Relaxed structures from a DFT study of P substituting for Mo at the metastable form of the coincidence interface of tetragonal MoSi2(110) with O-terminated α-quartz SiO2(0001)

They can include metastable forms and reference structures, such as a clean host or a free molecule. Learned potentials proposed many of the starting structures, and made any amorphous part.

A periodic cell (Mo46O84PSi129), relaxed in r2SCAN with the first 48 atoms held:
260
Lattice="13.5521 0 0 6.7438 11.755 0 -0.3492 -0.0214 22.9423" pbc="T T T"
Si 16.511 5.204 0.283
Si 14.201 8.97 0.311
Si 11.928 5.315 0.405
Si 16.348 10.415 0.366
Si 7.39 2.471 0.475
Si 7.372 5.053 0.524
Si 7.349 10.39 0.49
Si 11.913 10.464 0.505
Si 9.685 6.475 0.552
Si 2.932 2.704 0.697
Mo 14.153 3.912 0.733
Mo 16.514 7.814 0.707
Mo 9.684 11.626 0.666
Mo 9.665 3.846 0.772
Si 14.214 6.468 0.814
Mo 7.365 7.794 0.77
Mo 11.899 7.837 0.845
Mo 18.674 11.575 0.752
Mo 14.141 11.664 0.805
Si 5.2 1.276 0.875
Si 9.543 1.252 0.949
Mo 5.162 3.832 0.851
Si 5.188 6.374 0.884
Si 9.77 9.127 0.893
Si 18.676 9.068 0.992
Si 13.552 1.611 1.136
Si 11.629 4.915 20.429
Si 16.412 6.561 20.674
Si 6.897 3.696 20.789
Si 12.889 10.057 20.752
Si 10.749 0.169 20.889
Si 2.037 1.526 20.91
O 11.441 3.391 20.943
Si 7.869 8.209 20.998
O 2.691 5.187 21.535
O 13.506 8.804 21.571
O 2.252 0.127 21.681
O 7.321 2.45 21.734
O 11.479 5.898 21.707
O 16.265 7.817 21.652
O 6.627 4.956 21.784
O 17.121 10.687 21.896
O 12.354 11.065 21.929
O 11.217 1.247 22.045
O 7.086 9.258 22.014
O 1.825 2.641 22.101
O 8.364 7.029 22.054
Si 11.406 2.902 22.54
Mo 1.793 1.877 2.916
Si 8.568 3.197 2.942
Si 10.799 4.494 2.888
Si 15.303 4.522 2.928
Si 15.347 7.139 2.95
Si 13.053 8.445 2.946
Si 8.544 11.028 2.92
Si 13.063 11.013 2.933
Si 17.542 11.027 2.915
Si 8.526 0.546 3.038
Si 4.022 0.555 2.974
Mo 6.281 1.884 3.044
Mo 10.827 1.864 3.021
Si 4.042 3.221 2.997
Si 13.042 3.299 2.959
Si 6.295 4.473 2.96
Mo 4.029 5.822 3.045
Mo 8.549 5.817 2.97
Mo 13.067 5.832 2.992
Si 6.304 7.106 3.006
Si 10.813 7.122 2.969
Si 8.507 8.402 2.964
Si 17.526 8.412 3.048
Mo 6.288 9.72 3.044
Mo 10.78 9.737 3.05
Mo 15.318 9.721 3.038
Si 13.064 0.465 3.097
Si 0.663 1.25 5.242
Si 5.181 1.239 5.221
Si 9.707 1.249 5.24
Si 2.886 2.538 5.224
Mo 9.687 3.846 5.245
Mo 14.196 3.839 5.229
Si 7.436 5.154 5.226
Si 11.935 5.158 5.243
Si 9.656 6.44 5.21
Si 5.139 6.452 5.243
Si 14.171 6.458 5.212
Mo 11.926 7.758 5.248
Si 9.672 9.071 5.231
Si 14.194 9.087 5.223
Si 16.425 10.373 5.226
Mo 9.643 11.7 5.239
Si 7.428 2.542 5.261
Si 11.932 2.547 5.251
Mo 5.158 3.849 5.265
Si 2.894 5.161 5.263
Mo 7.412 7.753 5.261
Mo 16.437 7.765 5.282
Si 5.157 9.069 5.255
Si 7.407 10.357 5.263
Si 11.92 10.372 5.253
Mo 14.174 11.686 5.269
Mo 18.692 11.682 5.272
Si 4.022 0.566 7.463
Si 8.557 0.592 7.506
Si 13.049 0.583 7.509
Mo 1.765 1.892 7.487
Mo 6.302 1.883 7.51
Mo 10.802 1.901 7.507
Si 4.044 3.209 7.5
Si 8.577 3.2 7.548
Si 6.283 4.492 7.523
Mo 4.015 5.82 7.519
Mo 8.547 5.782 7.511
Mo 13.07 5.795 7.51
Si 6.292 7.099 7.525
Si 10.808 7.1 7.487
Si 15.31 7.121 7.499
Si 8.537 8.393 7.506
Si 13.053 8.42 7.484
Si 17.561 8.43 7.536
Mo 6.279 9.695 7.483
Mo 10.787 9.712 7.488
Mo 15.287 9.742 7.542
Si 8.514 11.017 7.509
Si 13.026 11.041 7.522
Si 17.583 11.043 7.529
Si 13.055 3.187 7.561
Si 10.807 4.473 7.566
Si 15.316 4.491 7.555
Si 0.599 1.247 9.716
Si 5.109 1.247 9.676
Si 2.917 2.445 9.682
Mo 5.137 3.846 9.66
Si 9.722 6.431 9.72
Mo 7.456 7.708 9.73
Mo 11.978 7.767 9.689
Mo 16.391 7.868 9.725
Mo 9.568 11.659 9.681
Mo 14.101 11.672 9.731
Mo 18.725 11.722 9.675
Si 9.8 1.269 9.796
Si 7.36 2.541 9.791
Mo 9.721 3.847 9.83
Mo 14.287 3.802 9.818
Si 7.462 5.105 9.761
Si 12.025 5.057 9.789
Si 2.961 5.249 9.813
Si 14.189 6.425 9.767
Si 5.118 6.465 9.79
Si 9.703 9.014 9.764
Si 5.22 9.112 9.782
P 14.219 9.147 9.76
Si 7.354 10.314 9.755
Si 11.791 10.369 9.81
Si 16.449 10.473 9.755
Mo 11.984 2.452 10.809
Si 15.556 3.902 11.906
Si 8.879 11.298 11.931
Si 6.696 0.514 11.957
O 9.904 3.706 11.972
Si 7.535 6.759 11.958
Si 12.265 7.558 12.021
Si 16.584 8.685 11.977
O 3.436 3.181 12.38
O 5.341 1.255 12.532
O 12.464 1.917 12.615
O 7.524 11.711 12.749
O 8.597 5.867 12.814
O 13.535 6.937 12.828
O 17.991 8.774 12.827
O 9.546 10.132 12.832
O 6.162 6.684 12.875
O 15.557 9.599 12.856
O 15.215 4.859 13.175
O 11.242 8.031 13.19
O 7.554 0.188 13.299
Si 9.301 4.444 13.263
Si 4.425 2.321 13.365
Si 13.325 0.939 13.579
Si 5.403 7.834 13.734
Si 14.275 5.969 13.896
Si 10.37 9.217 13.86
Si 15.127 10.705 13.955
O 5.463 3.298 14.119
O 8.137 3.581 14.064
O 10.499 4.804 14.309
O 3.435 1.509 14.359
O 6.578 8.743 14.386
O 12.303 0.053 14.475
O 14.322 1.776 14.561
O 11.419 10.2 14.594
O 13.133 5.217 14.74
O 16.431 11.306 14.662
O 15.286 6.882 14.77
O 4.439 7.126 14.813
O 9.274 8.499 14.788
Si 6.817 3.478 15.012
O 14.099 9.992 14.973
Si 2.175 1.747 15.37
Si 11.659 5.047 15.4
Si 7.802 8.621 15.447
Si 17.781 11.661 15.472
Si 16.63 6.986 15.677
Si 12.641 10.157 15.659
O 6.621 4.848 15.846
O 6.905 2.22 16.043
O 2.346 3.19 16.05
O 10.785 1.301 16.245
O 11.33 6.411 16.215
O 7.583 7.291 16.299
O 7.794 9.943 16.349
O 11.77 3.773 16.391
O 2.222 0.558 16.463
O 3.246 5.639 16.533
O 18.051 10.454 16.522
O 12.587 11.55 16.456
O 16.473 8.301 16.603
O 12.417 8.864 16.574
Si 7.168 5.888 16.951
Si 6.461 1.117 17.149
Si 11.205 2.512 17.226
Si 2.58 4.32 17.174
Si 11.864 7.516 17.266
Si 8.397 11.065 17.325
Si 17.26 9.411 17.487
O 8.507 5.257 17.596
O 14.691 4.728 17.783
O 7.804 0.67 17.95
O 9.89 3.011 18.031
O 5.991 6.21 18.012
O 5.287 1.687 18.112
O 13.133 6.913 18.053
O 12.362 1.962 18.223
O 10.614 7.97 18.198
O 9.594 10.446 18.229
O 7.151 11.559 18.211
O 3.606 3.754 18.271
O 16.15 10.254 18.325
O 4.809 8.636 18.397
Si 9.246 4.343 18.695
Si 14.063 5.827 18.797
Si 15.227 11.407 19.009
Si 13.135 0.851 19.111
Si 4.431 2.649 19.104
Si 5.449 7.301 19.085
Si 10.239 9.249 19.122
O 10.461 5.207 19.34
O 15.283 6.595 19.507
O 8.123 3.945 19.775
O 13.11 5.031 19.818
O 11.611 9.716 19.824
O 14.031 10.735 19.845
O 18.788 11.725 19.945
O 9.461 0.519 19.988
O 3.343 1.828 19.986
O 5.505 3.403 20.034
O 4.327 6.583 19.974
O 6.758 7.714 19.955
O 0.659 1.586 20.063
O 9.14 8.811 20.233

A slab (Mo46O84PSi129, net moment 3.6 μB), relaxed in r2SCAN with the first 48 atoms held:
260
Lattice="13.5521 0 0 6.7438 11.755 0 0 0 35.91" pbc="T T F"
Si 11.629 4.915 14.984
Si 16.412 6.561 15.229
Si 6.897 3.696 15.343
Si 12.889 10.057 15.307
Si 10.749 0.169 15.443
Si 2.037 1.526 15.464
O 11.441 3.391 15.498
Si 7.869 8.209 15.552
O 16.243 5.187 16.089
O 13.506 8.804 16.125
O 2.252 0.127 16.235
O 16.265 7.817 16.206
O 7.321 2.45 16.288
O 6.627 4.956 16.338
O 11.479 5.898 16.261
O 17.121 10.687 16.451
O 12.354 11.065 16.483
O 11.217 1.247 16.599
O 8.364 7.029 16.608
O 7.086 9.258 16.568
O 1.825 2.641 16.655
Si 11.406 2.902 17.094
Si 16.162 5.183 17.779
Si 13.852 8.949 17.808
Si 11.579 5.293 17.901
Si 15.999 10.393 17.863
Si 7.041 2.45 17.971
Si 7.023 5.032 18.02
Si 9.335 6.453 18.048
Si 6.999 10.368 17.986
Si 11.564 10.442 18.001
Si 2.583 2.683 18.193
Mo 13.804 3.891 18.23
Mo 16.165 7.792 18.203
Mo 9.335 11.605 18.162
Mo 18.325 11.553 18.248
Mo 4.813 3.811 18.348
Mo 9.316 3.824 18.268
Si 13.864 6.447 18.31
Mo 7.016 7.773 18.266
Mo 11.55 7.816 18.341
Mo 13.792 11.643 18.301
Si 9.194 1.23 18.445
Si 4.851 1.255 18.372
Si 4.839 6.353 18.38
Si 9.421 9.106 18.389
Si 18.327 9.046 18.489
Si 13.203 1.589 18.633
O 3.878 2.505 6.499
O 10.237 9.241 6.722
O 4.844 1.271 6.784
O 8.741 5.084 6.781
O 5.328 7.557 6.795
O 12.908 1.07 6.861
O 15.031 11.207 6.995
O 15.058 5.229 7.105
O 7.735 10.999 7.831
Si 4.481 2.306 7.988
O 8.234 6.044 7.978
O 17.542 9.393 7.969
Si 13.52 0.514 8.241
Si 9.96 9.835 8.201
O 15.642 4.262 8.255
Si 9.052 4.681 8.315
Si 5.044 8.125 8.28
O 9.097 11.275 8.268
O 16.185 9.052 8.382
Si 15.353 10.525 8.404
O 5.631 3.262 8.568
Si 14.589 5.443 8.643
O 10.537 4.72 8.892
O 6.376 8.7 8.983
O 9.104 8.719 9.006
O 11.325 10.268 8.962
O 12.277 0.008 9.149
O 14.402 1.55 9.118
O 8.246 3.501 9.053
O 13.101 5.121 9.102
O 3.6 1.775 9.21
O 14.003 10.101 9.204
O 4.312 7.111 9.308
O 16.297 11.527 9.266
O 15.156 6.668 9.515
Si 6.759 3.431 9.704
Si 7.73 8.615 9.849
Si 11.732 4.974 9.939
Si 2.191 1.687 9.992
Si 12.584 10.153 9.963
Si 17.696 11.652 10.052
Si 16.592 6.888 10.26
O 6.505 4.805 10.515
O 7.72 7.202 10.634
O 6.719 2.166 10.699
O 2.068 3.098 10.774
O 11.418 6.327 10.766
O 12.418 8.803 10.836
O 10.794 1.249 10.927
O 11.863 3.713 10.941
O 7.771 9.831 10.927
O 3.32 5.497 11.049
O 17.89 10.365 11.033
O 12.562 11.429 10.968
O 2.284 0.476 11.072
O 16.437 8.123 11.304
Si 7.165 5.939 11.452
Si 6.373 0.98 11.725
Si 11.919 7.547 11.7
Si 11.227 2.507 11.811
Si 2.562 4.264 11.755
Si 8.366 10.995 11.862
Si 17.179 9.347 12.06
O 8.47 5.304 12.178
O 14.73 4.82 12.386
O 7.759 0.611 12.5
O 6.012 6.396 12.49
O 9.905 3.076 12.57
O 13.173 7.025 12.583
O 10.681 8.019 12.653
O 7.102 11.538 12.721
O 5.231 1.497 12.763
O 3.613 3.664 12.819
O 9.527 10.411 12.843
O 12.35 1.992 12.867
O 16.077 10.19 12.909
O 18.32 8.715 13.038
Si 9.234 4.382 13.247
Si 14.054 5.916 13.348
Si 5.428 7.361 13.64
Si 15.214 11.388 13.56
Si 13.135 0.828 13.657
Si 4.443 2.582 13.665
Si 10.251 9.218 13.651
O 10.439 5.234 13.931
O 15.244 6.666 14.124
O 13.086 5.095 14.348
O 8.138 3.956 14.356
O 11.606 9.699 14.395
O 9.471 0.507 14.526
O 4.319 6.571 14.508
O 14.038 10.762 14.459
O 18.806 11.71 14.535
O 14.227 1.551 14.611
O 3.371 1.827 14.618
O 5.53 3.379 14.559
O 6.721 7.722 14.559
O 9.174 8.721 14.78
Mo 1.442 1.856 20.425
Si 8.216 3.175 20.429
Si 12.693 3.28 20.449
Si 10.449 4.475 20.377
Si 14.957 4.503 20.414
Si 14.999 7.12 20.443
Si 12.707 8.433 20.434
Si 8.193 11.011 20.42
Si 12.712 10.994 20.429
Si 17.193 11.008 20.416
Si 3.673 0.537 20.475
Si 8.174 0.525 20.533
Mo 10.477 1.846 20.518
Mo 5.93 1.86 20.545
Si 3.691 3.199 20.493
Si 5.944 4.451 20.458
Mo 3.68 5.804 20.537
Mo 8.196 5.8 20.471
Mo 12.718 5.816 20.489
Si 5.954 7.09 20.502
Si 10.464 7.107 20.462
Si 8.156 8.386 20.46
Si 17.178 8.396 20.549
Mo 5.941 9.702 20.546
Mo 14.971 9.704 20.54
Si 12.714 0.449 20.601
Mo 10.429 9.721 20.553
Si 4.827 1.218 22.728
Si 9.355 1.222 22.712
Si 13.866 1.233 22.746
Si 2.538 2.52 22.729
Si 11.585 2.527 22.744
Mo 9.337 3.824 22.737
Mo 13.85 3.826 22.722
Si 7.081 5.135 22.715
Si 16.099 5.139 22.748
Si 11.588 5.151 22.718
Si 4.793 6.43 22.731
Si 9.303 6.427 22.69
Si 13.829 6.456 22.704
Mo 11.581 7.754 22.738
Si 9.316 9.058 22.728
Si 13.847 9.068 22.724
Si 16.08 10.353 22.742
Si 7.072 2.52 22.753
Mo 4.806 3.824 22.759
Mo 7.057 7.742 22.772
Mo 16.099 7.743 22.777
Si 18.364 9.059 22.755
Si 7.055 10.345 22.777
Si 11.577 10.36 22.758
Mo 9.288 11.683 22.759
Mo 13.826 11.671 22.778
Mo 18.346 11.669 22.779
Si 10.457 7.114 24.918
Si 3.669 0.541 24.984
Si 12.71 0.544 25.038
Si 8.197 0.574 25.012
Mo 1.406 1.881 25.009
Mo 5.939 1.875 25.016
Mo 10.48 1.896 25.025
Si 3.681 3.172 25.044
Si 8.228 3.184 25.01
Si 12.725 3.215 24.999
Si 5.909 4.452 24.991
Si 10.449 4.497 24.995
Si 14.962 4.495 25.033
Mo 3.678 5.777 24.989
Mo 8.205 5.767 25
Mo 12.707 5.81 24.974
Si 5.945 7.076 25.03
Si 14.974 7.133 25.019
Si 8.171 8.367 25.033
Si 12.736 8.433 25.036
Si 17.235 8.408 25.003
Mo 5.926 9.7 25.027
Mo 10.425 9.696 24.974
Mo 14.969 9.72 25.006
Si 8.168 11.001 25.04
Si 12.705 11.001 25.052
Si 17.218 11.022 25.053
Si 4.753 1.099 27.228
Si 9.321 1.219 27.245
Si 13.79 1.408 27.227
Si 2.564 2.314 27.25
Mo 9.354 3.854 27.224
Mo 13.849 3.912 27.209
Si 6.998 5.026 27.176
Si 11.644 5.214 27.22
Si 16.13 5.295 27.237
Si 4.775 6.422 27.245
Si 9.403 6.469 27.176
Mo 7.08 7.589 27.244
Mo 11.58 7.795 27.173
Mo 16.129 7.792 27.192
Mo 9.249 11.587 27.186
Mo 13.782 11.686 27.224
Mo 18.334 11.732 27.228
Si 7.105 2.537 27.255
P 11.506 2.527 27.266
Mo 4.771 3.767 27.271
Si 13.897 6.472 27.294
Si 9.355 9.031 27.266
Si 18.38 9.03 27.301
Si 7.065 10.075 27.323
Si 11.487 10.353 27.288
Si 16.053 10.397 27.278
Mo 13.791 9.12 27.633
Si 7.045 11.693 28.942
Si 2.457 3.798 28.963
Si 8.227 5.707 29.024
Si 5.864 1.901 29.116
Si 12.726 7.255 29.325
Si 14.965 7.732 29.402

A slab (Mo46O84PSi129, net moment 3.6 μB), relaxed in r2SCAN with the first 48 atoms held:
260
Lattice="13.5521 0 0 6.7438 11.755 0 0 0 35.91" pbc="T T F"
Si 11.629 4.915 14.984
Si 16.412 6.561 15.229
Si 6.897 3.696 15.343
Si 12.889 10.057 15.307
Si 10.749 0.169 15.443
Si 2.037 1.526 15.464
O 11.441 3.391 15.498
Si 7.869 8.209 15.552
O 16.243 5.187 16.089
O 13.506 8.804 16.125
O 2.252 0.127 16.235
O 16.265 7.817 16.206
O 7.321 2.45 16.288
O 6.627 4.956 16.338
O 11.479 5.898 16.261
O 17.121 10.687 16.451
O 12.354 11.065 16.483
O 11.217 1.247 16.599
O 8.364 7.029 16.608
O 7.086 9.258 16.568
O 1.825 2.641 16.655
Si 11.406 2.902 17.094
Si 16.162 5.183 17.779
Si 13.852 8.949 17.808
Si 11.579 5.293 17.901
Si 15.999 10.393 17.863
Si 7.041 2.45 17.971
Si 7.023 5.032 18.02
Si 9.335 6.453 18.048
Si 6.999 10.368 17.986
Si 11.564 10.442 18.001
Si 2.583 2.683 18.193
Mo 13.804 3.891 18.23
Mo 16.165 7.792 18.203
Mo 9.335 11.605 18.162
Mo 18.325 11.553 18.248
Mo 4.813 3.811 18.348
Mo 9.316 3.824 18.268
Si 13.864 6.447 18.31
Mo 7.016 7.773 18.266
Mo 11.55 7.816 18.341
Mo 13.792 11.643 18.301
Si 9.194 1.23 18.445
Si 4.851 1.255 18.372
Si 4.839 6.353 18.38
Si 9.421 9.106 18.389
Si 18.327 9.046 18.489
Si 13.203 1.589 18.633
O 3.886 2.491 6.499
O 10.235 9.241 6.721
O 4.85 1.257 6.792
O 8.737 5.08 6.783
O 5.331 7.55 6.796
O 12.905 1.068 6.861
O 15.035 11.203 6.993
O 15.057 5.23 7.103
O 7.736 10.999 7.828
Si 4.485 2.299 7.99
O 8.232 6.039 7.98
O 17.541 9.387 7.965
Si 13.521 0.512 8.24
O 15.643 4.261 8.249
Si 9.96 9.832 8.201
Si 9.053 4.678 8.317
Si 5.044 8.12 8.28
O 9.098 11.273 8.271
O 16.186 9.047 8.384
Si 15.355 10.521 8.403
O 5.635 3.256 8.568
Si 14.59 5.441 8.641
O 10.539 4.72 8.889
O 6.376 8.697 8.983
O 9.104 8.715 9.004
O 11.325 10.263 8.962
O 12.279 0.005 9.149
O 14.403 1.549 9.117
O 8.249 3.498 9.058
O 13.103 5.116 9.102
O 3.602 1.773 9.212
O 14.003 10.099 9.202
O 4.312 7.108 9.309
O 16.298 11.524 9.265
O 15.156 6.664 9.516
Si 6.761 3.43 9.706
Si 7.73 8.614 9.849
Si 11.733 4.974 9.938
Si 2.191 1.687 9.991
Si 12.585 10.152 9.962
Si 17.697 11.651 10.051
Si 16.591 6.887 10.261
O 6.504 4.807 10.511
O 7.721 7.203 10.638
O 6.719 2.17 10.706
O 2.067 3.101 10.77
O 11.42 6.329 10.762
O 12.421 8.805 10.841
O 10.794 1.251 10.922
O 11.861 3.715 10.943
O 7.772 9.833 10.922
O 17.889 10.367 11.035
O 12.562 11.432 10.962
O 2.282 0.479 11.075
O 3.32 5.498 11.053
O 16.436 8.124 11.303
Si 7.166 5.937 11.452
Si 6.375 0.978 11.726
Si 11.922 7.545 11.7
Si 11.227 2.506 11.811
Si 2.563 4.262 11.755
Si 8.367 10.994 11.862
Si 17.18 9.345 12.06
O 8.472 5.299 12.174
O 14.734 4.813 12.392
O 7.763 0.604 12.496
O 6.014 6.391 12.492
O 9.907 3.072 12.574
O 13.176 7.021 12.579
O 10.684 8.016 12.655
O 7.104 11.532 12.725
O 5.237 1.489 12.77
O 3.619 3.656 12.812
O 9.53 10.407 12.838
O 12.353 1.989 12.863
O 16.08 10.186 12.914
O 18.322 8.711 13.035
Si 9.235 4.38 13.247
Si 14.056 5.913 13.349
Si 5.429 7.358 13.64
Si 15.216 11.386 13.561
Si 13.136 0.826 13.657
Si 4.445 2.578 13.665
Si 10.252 9.216 13.65
O 10.439 5.234 13.931
O 15.244 6.667 14.123
O 13.087 5.095 14.349
O 8.138 3.957 14.356
O 11.607 9.698 14.395
O 9.471 0.507 14.527
O 4.319 6.571 14.508
O 14.038 10.762 14.459
O 18.806 11.709 14.535
O 14.227 1.551 14.611
O 3.371 1.828 14.618
O 5.53 3.379 14.559
O 6.721 7.721 14.56
O 9.173 8.721 14.779
Mo 1.443 1.855 20.426
Si 8.216 3.175 20.428
Si 12.692 3.277 20.449
Si 10.449 4.474 20.375
Si 14.955 4.5 20.422
Si 14.998 7.119 20.441
Si 12.705 8.43 20.438
Si 8.194 11.01 20.419
Si 12.713 10.994 20.429
Si 17.193 11.009 20.413
Si 3.673 0.537 20.472
Si 8.175 0.526 20.532
Mo 10.478 1.846 20.52
Mo 5.931 1.86 20.545
Si 3.693 3.201 20.493
Si 5.944 4.452 20.459
Mo 3.68 5.805 20.543
Mo 8.198 5.8 20.474
Mo 12.716 5.817 20.489
Si 5.955 7.088 20.505
Si 10.462 7.105 20.461
Si 8.157 8.384 20.462
Si 17.179 8.394 20.545
Mo 5.941 9.703 20.545
Mo 14.97 9.703 20.543
Si 12.714 0.45 20.599
Mo 10.43 9.719 20.556
Si 4.826 1.221 22.723
Si 9.359 1.226 22.717
Si 13.868 1.235 22.744
Si 2.543 2.523 22.721
Mo 9.335 3.823 22.735
Mo 13.845 3.825 22.728
Si 7.08 5.139 22.721
Si 11.588 5.142 22.706
Si 4.792 6.431 22.741
Si 9.306 6.43 22.703
Si 13.827 6.446 22.695
Si 9.318 9.055 22.734
Si 13.842 9.068 22.719
Si 18.362 9.053 22.749
Si 16.081 10.358 22.726
Si 7.071 2.518 22.75
Si 11.586 2.523 22.766
Mo 4.809 3.826 22.764
Si 16.103 5.138 22.752
Mo 7.058 7.743 22.772
Mo 11.578 7.747 22.75
Mo 16.095 7.748 22.779
Si 7.058 10.343 22.769
Si 11.573 10.36 22.755
Mo 9.293 11.68 22.756
Mo 13.827 11.671 22.779
Mo 18.342 11.665 22.774
Si 3.66 0.541 24.984
Si 12.709 0.546 25.013
Si 8.207 0.579 25.039
Mo 1.435 1.875 24.99
Mo 5.938 1.87 25.02
Mo 10.483 1.882 25.049
Si 8.218 3.19 24.984
Si 5.912 4.465 25.014
Si 10.443 4.485 24.97
Si 14.97 4.476 25.004
Mo 3.668 5.788 25.015
Mo 8.197 5.786 24.996
Mo 12.722 5.802 24.98
Si 5.943 7.079 25.037
Si 10.474 7.11 24.984
Si 14.991 7.133 24.972
Si 8.187 8.367 25.039
Si 12.694 8.414 25.005
Si 17.22 8.412 25.021
Mo 5.924 9.69 25.002
Mo 10.442 9.699 24.993
Mo 14.947 9.723 25.018
Si 8.174 10.996 25.028
Si 12.695 11.037 25.024
Si 17.225 11.02 25.039
Si 3.691 3.178 25.055
Si 12.697 3.182 25.098
Si 13.804 1.391 27.14
Si 13.959 6.362 27.106
Si 4.746 1.088 27.211
Si 7.12 2.573 27.204
Mo 9.366 3.862 27.17
Mo 13.85 3.903 27.243
Si 7.016 5.048 27.216
Si 11.562 5.143 27.169
Si 9.427 6.47 27.217
Mo 7.082 7.631 27.237
Mo 11.677 7.762 27.231
Mo 16.048 7.828 27.182
Mo 9.212 11.604 27.201
Mo 13.807 11.714 27.215
Mo 18.389 11.698 27.225
Si 2.556 2.349 27.281
Mo 4.804 3.743 27.284
Si 16.184 5.311 27.331
Si 4.773 6.447 27.281
Si 9.395 9.004 27.293
Si 18.379 8.994 27.29
P 13.878 9.292 27.27
Si 7.036 10.115 27.256
Si 11.466 10.345 27.291
Si 16.112 10.453 27.251
Si 9.382 1.241 27.398
Mo 11.567 2.541 27.634
Si 7.079 11.72 28.938
Si 13.93 7.795 28.977
Si 5.935 1.838 29.063
Si 2.541 3.791 29.055
Si 8.177 5.84 29.064
Si 12.757 5.693 29.162
